Computed values

* Si [Fd-3m, no. 227], ordered alloy with C substituting for 1 of 16 Si atoms, neutral Si15C cell of symmetry F-43m, in shear on (111) along [11-2], other stresses relaxed: DFT-PBEsol (remark: not checked against measurements; earlier instabilities weren't tested) ideal shear strength (ISS) taken as the first peak in true stress 5.99 GPa, engineering shear strain γ at the ideal shear strength 24.5 %, Δτ_ideal/τ_ideal(pure host) -10.7 %
* clean Rh(111) surface, S atom (in C4H4S; bonded to C, and to 2 Rh of the surface) of reacted thiophene (rearranged), coverage 1.01 per nm²: RPBE ΔSCF on r2SCAN+rVV10 geometries (remark: its lab check passed, but had no case like this; other products may be lower) S 2p3/2 binding energy (referenced to the Fermi level, calibrated to one measured line) 162.44 eV
* amorphous In-Ga-Zn oxide (In:Ga:Zn = 1:3:2), O atom (bonded to 1 In and 2 Ga; 2.55 Å from the defect) at an O vacancy holding one H (charge -1; as H on metal; the missing O was bonded to 1 In, 1 Ga and 1 Zn; nearest metals Zn at 1.5 Å, Ga at 1.6 Å, In at 2.4 Å, Ga at 3.1 Å and Zn at 3.3 Å): LAK on r2SCAN geometries (remark: such values missed their lab check; a learned potential made the glass; the structure isn't a minimum in HSE06; metals trap two of the electrons, and in HSE06 such forms are almost never as stable as charge +1) ¹⁷O quadrupolar coupling constant C_Q 5.18 MHz
* 2×1-reconstructed Si(001), otherwise H-terminated, reaction H* + Cl* → HCl(g) (recombinative desorption) at the two atoms of one dimer (Si-H and Ge-Cl), 2.36 nm² cell: r2SCAN+rVV10 (remark: not checked against measurements) E_rxn to fully separated products 2.51 eV, reaction energy to the adsorbed products, before desorption 2.39 eV, desorption energy of the gas-phase product 0.13 eV
* SiO2 on Si0.75Ge0.25(001) strained to Si, Si dangling bond (backed by two Si and one Ge, a model of the Pb1 centre) near the interface, 1.0 Å into the Si0.75Ge0.25 from interface 1, total charge 0, reaction: Si• + HF → Si-F + H: DFT-HSE06 (remark: one path at one site in one model; a route with other bond changes is lower; an end point may not be fully relaxed; more than one step, with one saddle converged; not checked against measurements) apparent activation energy relative to the separated neutral dangling bond and gas-phase HF 1.87 eV
* (CH3)3CNH adsorbed on the Mo (321) facet: rev-vdW-DF2 q_ads (Bader) -0.52 e, Δφ on adsorption at 1.11 nm² per adsorbate -0.54 eV, highest adsorbate normal-mode frequency (harmonic approximation) 3269 1/cm
* GaInO4Zn [P2/m, no. 10], Li–vacancy complex (Li(Zn)–v(O)), Ga and Zn ordered in rows, charge +1, on the O site with 1 Zn at 1.98 Å and 3 In at 2.15 to 2.17 Å: DFT-r2SCAN Bader effective charge of an individual Zn atom at a distance of 3.3 Å from the defect center 1.33 e, Bader effective charge of an individual Ga atom at a distance of 3.4 Å from the defect center 1.92 e, Bader effective charge of an individual O atom at a distance of 3.4 Å from the defect center -1.25 e, Bader effective charge of an individual O atom at a distance of 3.6 Å from the defect center -1.28 e, Bader effective charge of an individual O atom at a distance of 3.7 Å from the defect center -1.28 e, Bader effective charge of an individual Ga atom at a distance of 3.8 Å from the defect center 1.93 e
* gaseous SnCl3(OPh)⁻, doublet, anion of: trichloro(phenoxo)tin: ωB97X-D3(BJ) stockholder (Hirshfeld) charge on Sn 0.43 e, lowest net atomic charge on Cl from Hirshfeld population analysis -0.35 e, most positive Cl net atomic charge by Hirshfeld partitioning -0.30 e, Hirshfeld charge on the phenoxo ligand -0.45 e, Hirshfeld spin density on Sn 0.44, lowest Hirshfeld spin population on a single Cl atom 0.09
* monoclinic HfO2(001) on amorphous SiO2, O atom (bonded to 1 Si at 1.67 Å and 2 Hf at 2.10 to 2.11 Å; 2.3 Å from the defect's centre; 0.3 Å into the monoclinic HfO2 from the interface) at an O vacancy (charge +1; spin moment 1 μB; 2.6 Å into the monoclinic HfO2 from the interface) in a stack: PBEsol ΔSCF on HSE06 geometries (remark: atoms' shifts narrowly missed their lab check; one small model of the interface) initial-state component of the O 1s CLS vs. the mean line in the interior of pristine m-HfO2 0.50 eV, final-state contribution to the O 1s core-level shift relative to the average line inside defect-free monoclinic HfO2 0.53 eV
* an adatom of W on free-standing monolayer WS2 (2H) under 2% biaxial compression: r2SCAN+rVV10 + spin-orbit coupling (remark: the same atoms are lower as another defect; such values missed their lab check) E(0/+1) - E_VBM 0.36 eV, E_CBM - E(0/+1) 1.40 eV, defect level ε(+1/0) with respect to the vacuum level -5.29 eV, E(-1/0) - E_VBM 1.91 eV, E_CBM - E(-1/0) -0.15 eV, defect level ε(0/-1) with respect to the vacuum level -3.74 eV
* the reaction Me-amd* + NH3* → HMe-amd* + NH2* on Ru(10-11), HMe-amd: N,N'-dimethylacetamidine, Me-amd: N,N'-dimethylacetamidinate: harmonic transition-state theory on r2SCAN+rVV10//rev-vdW-DF2 (remark: the same calculation in rev-vdW-DF2 missed its lab check on barriers; the barrier may be too low, as DFT didn't follow the whole path) log₁₀(k1/s⁻¹), forward step, per site with θ = 1 for each adsorbed reactant, T = 200 °C 2.1, log₁₀(k1/s⁻¹), forward step, per site with θ = 1 for each adsorbed reactant, T = 300 °C 3.7, log₁₀(k1/s⁻¹), forward step, per site with θ = 1 for each adsorbed reactant, T = 400 °C 4.8, common logarithm of the rate constant of the back reaction in s⁻¹ per site, at 300 °C and unit coverages 5.4
* substitutional nitrogen impurity (N_O) in an amorphous oxide of In and Ga in the atomic ratio 3:1, at an O site originally bonded to Ga at 1.85 Å, In at 2.17 Å, In at 2.31 Å, In at 2.32 Å: DFT-r2SCAN (remark: a learned potential made the glass; not checked against measurements, and a related check on crystals missed; a single hole may be bound too weakly; one site in one model; includes a lasting rearrangement of the glass) E_CBM - E(0/+1) 0.50 eV, E_CBM - E(-1/0) 0.55 eV, E(0/+1) - E_VBM 0.80 eV, E(-1/0) - E_VBM 0.74 eV
* BiCl3(cr), molecular crystal, space group Pnma: r2SCAN-D4//rev-vdW-DF2 (remark: the same calculation in rev-vdW-DF2 missed its lab check on differences between like compounds; melting and decomposition are ignored; the crystal's bond lengths may be wrong, to judge by measurements; the molecule's bonding changes as it leaves the crystal) log₁₀[p_vap(25 °C)/Pa] -5.0, log₁₀[p_vap(175 °C)/Pa] 1.5, log₁₀[p_vap(225 °C)/Pa] 2.8, log₁₀[p_vap(275 °C)/Pa] 3.9, sublimation temperature T_sub at a vapour pressure of 1 mmHg 469 K
* GaHf5Sn3 [P6_3/mcm, no. 193], r2SCAN structure: DFT-r2SCAN ρ₀λ product along a (constant mean free path approximation) 29.7 ×10⁻¹⁶ Ω m², (ρ₀λ)_c, constant mean free path 12.6 ×10⁻¹⁶ Ω m², product of bulk resistivity and electron mean free path ρ0λ (constant λ, conductivity averaged over directions) 20.4 ×10⁻¹⁶ Ω m²
* interstitial La in organosilicate glass (SiCOH) with a CH3/Si ratio of 2/3, charge +1, Fermi level at mid-gap, mean over cells' lowest sites: DD-PBE0 on r2SCAN geometries (remark: not checked against measurements; the glass is a bond-switching model) solution energy relative to an isolated La atom -5.01 eV
* wurtzite GaN with Lu on 33.3% of the cation sites, stress-free, one quasi-random Ga32Lu16N48 cell, single domain: DFT-PBEsol (remark: not checked against measurements) stiffness tensor element c11 249 GPa, stiffness tensor element c12 128 GPa, stiffness tensor element c13 116 GPa, stiffness tensor element c33 213 GPa, stiffness tensor element c44 67 GPa
* GeRhZr [Pnma, no. 62], r2SCAN structure, axes b < a < c: DFT-HSE06 ballistic conductance per unit area across the (111) plane 0.441 ×10¹⁵ S/m²
* Cu_Si in NiSi2(111) (Si-terminated, top-plane site): rev-vdW-DF2 (remark: this method missed its lab check on pure metals) Cu_Si defect formation energy with chemical potentials from solid Cu and solid Si 0.51 eV, E_seg (vs. equivalent site 4.6 Å deep, negative when this site is preferred) 0.75 eV
* MnP-type NiSi [Pnma, no. 62], diffusion of Si-site P via Si vacancies, path: the lowest for long-range travel: DFT-PBEsol (remark: a rival form or path lies close; not checked against measurements) lowest principal value of the migration dipole tensor, P_saddle − ⟨P_ground⟩ with the ground state averaged over its orientations (positive when it dilates the lattice) 1.6 eV, second-largest eigenvalue of the migration dipole tensor P_sad − ⟨Pgs⟩, ground state averaged over its orientations, positive sign for dilation 6.8 eV, largest principal value of the saddle-point elastic dipole tensor relative to the orientationally averaged ground-state dipole tensor (positive for lattice expansion) 9.2 eV
* gas-phase reaction AlCl(OH)2 → AlCl(OH) + OH: ωB97M(2)//PBE0-D3(BJ) (remark: not checked against measurements) BDE_298 532.6 kJ/mol
* a 3-atom Ni cluster on bare β-Mo2N(001), lowest flat-lying form: DFT-PBEsol minimum Ni-Ni interatomic distance in the cluster 2.44 Å, shortest distance to a surface N atom 1.79 Å, Bader net charge on the supported cluster (positive = electron-deficient) -0.79 e, ms of the cluster (Hirshfeld, net) 0.0 μ_B, adhesion energy from a single-point free-cluster reference at the supported geometry (positive if bound) 10.32 eV
* gaseous BFBr, name: bromofluoroboron: binary-encounter-Bethe (BEB) theory on Hartree-Fock orbitals with an ωB97M-V threshold (remark: not checked against measurements) Maxwellian electron-impact ionization rate coefficient at Te = 2 eV 1.8e-16 m³/s, Maxwellian electron-impact ionization rate coefficient at Te = 3 eV 1.4e-15 m³/s, Maxwellian electron-impact ionization rate coefficient at Te = 5 eV 8.9e-15 m³/s, Maxwellian electron-impact ionization rate coefficient at Te = 10 eV 4.5e-14 m³/s
* amorphous Al2O3 film surface with an areal OH density of 7.2/nm², reaction [C2H3O2]* + WCl5 → Cl* + [C2H3O2]WCl4* at a full inhibitor layer of acetic acid (bound by AcOH + OH* → C2H3O2* + H2O; 5.4 per nm²), 1.11 nm² cell, gas at 10 Pa: transition-state theory on optB88-vdW//r2SCAN+rVV10 (remark: not checked against measurements; from a constrained structure, not a true saddle; one patch of a glass that a learned potential made; other bonds change too; the reference layer relaxed to a lower form; the slab has a lower form; with estimated vibrations) log10(k_rev/s⁻¹) at 400 °C 3.5
* gas-phase dissociation FeCp⁻ → Fe + Cp⁻: ωB97M-V//ωB97X-D3(BJ) (remark: not checked against measurements; unsure, as CCSD(T) disagrees) energy change on dissociation at 0 K 1.42 eV
* dissociative electron capture by gaseous SiH2=NH to yield SiHNH and H⁻, parent molecule: silanimine: CCSD(T)//ωB97X-D3(BJ) (remark: not checked against measurements) thermochemical reaction threshold ΔE(0 K) 2.70 eV
* two-atom system of uncharged Y and W in free space, lowest electronic state found, head-on collision, by centre-of-mass energy: scalar-relativistic MP2 (remark: not checked against measurements; lacks spin-orbit coupling, which matters here) classical turning point at 100 eV 1.164 Å
* bare Ta(110) surface, ordered monolayer of the thiol C6H6S (R-SH → RS* + ½ H2, R = phenyl): r2SCAN+rVV10 on rev-vdW-DF2 geometries (remark: not checked against measurements; a small difference, which magnifies errors; at one density or more, a packing with broken molecules is lower, so the layer may not last) reaction energy per additional molecule as coverage goes from 3.72 to 4.35 nm⁻² (negative if favourable) -2.6 eV
* atomic Si adsorbed on Si-terminated MnP-type RhSi(011) (axes b < a < c): rev-vdW-DF2 nearest-neighbour distance from adsorbate Si to surface Si 2.47 Å, d(Si_ads–Rh_surf), shortest 2.50 Å
* SiCl2I* → SiCl2* + I* on the Mo/Si-terminated (110) surface of tetragonal MoSi2: harmonic transition-state theory on optB88-vdW//rev-vdW-DF2 (remark: the same calculation in rev-vdW-DF2 missed its lab check on barriers) log10(kf/s⁻¹) at 200 °C 12.5, log10(kf/s⁻¹) at 300 °C 12.5, log10(kf/s⁻¹) at 400 °C 12.5, common logarithm of the rate constant of the back reaction in s⁻¹ per site, at 300 °C and unit coverages 12.8
* amorphous SiO2 surface model (OH coverage = 4.1 nm⁻²), band of the O-H stretch of hydrogen-bonded OH bonded to Si (the lower in wavenumber of 2 such; one mode per cell) at the reacting site after the step O-SiHCl2* + H2O → O-SiHCl(OH)* + HCl (earlier: SiHCl3 binds at O-H and loses Cl as HCl), 1.5 nm² cell: r2SCAN+rVV10 (remark: such values missed their lab check in r2SCAN+rVV10; one small patch, and a learned potential made the glass; the product may have lower forms) harmonic frequency ω 3212 1/cm, harmonic vibrational frequency upon H-to-D isotopic substitution 2345 1/cm
* In-Zn-O in the amorphous phase (In:Zn at. ratio 1:1), Zn atom (neighbours O at 1.97, 1.97, 2.03 and 2.09 Å; H at 1.82 Å; nearest metal In at 2.90 Å; 1.82 Å from the defect) at interstitial H (charge 0; as H on metal; nearest metals Zn at 1.8 Å, Zn at 1.8 Å, Zn at 2.9 Å, Zn at 3.1 Å and In at 3.6 Å): HSE06 on r2SCAN geometries (remark: a learned potential made the glass; this form is never the stable one in HSE06) spin-up minus spin-down s-electron count in the atomic PAW sphere -0.011 electrons, p contribution to the atom's net spin in its projector augmented-wave (PAW) sphere -0.003 electrons, nd↑ − nd↓ in the atom's PAW sphere 0.050 electrons
* surface-mediated loss of the CH3CH(CH2)NC(CH3)NCH(CH3)CH3 ligand, Cu(CH3CH(CH2)NC(CH3)NCH(CH3)CH3)* → Cu* + CH3CH(CH2)NC(CH3)NCH(CH3)CH3*, on Al-terminated θ-CuAl2(001): harmonic transition-state theory on r2SCAN+rVV10//rev-vdW-DF2 (remark: the same calculation in rev-vdW-DF2 missed its lab check on barriers; the saddle has no imaginary mode on a rigid slab; the surface itself rearranges) log10(kf/s⁻¹) at 200 °C 5.3, log10(kf/s⁻¹) at 300 °C 6.5, log10(kf/s⁻¹) at 400 °C 7.4